According to PBEsol+U+V (each end's U and V by linear response), triclinic LiFe(SO₄)F [P1̄, No. 2] (element: Li) has a mean voltage for removing all the Li, by PBEsol+U+V of 4.29 V.